r2SCAN meta-GGA predicts that orthorhombic CsH$_{2}$AsO$_{4}$ has an E$_{form}$ of -1.47 eV/atom.